First-principles data

| formula | space group | case | theory | result |
|---|---|---|---|---|
| S | P3221 | - | rev-vdW-DF2 | wavenumber of the lowest-lying optical phonon at the Brillouin zone centre (negative if imaginary) 20.79 cm⁻¹ |
| Cd5S4Se | R3m, no. 160 | at 2 GPa | vdW-DF-C09 | CBM effective mass 0.11 m_e |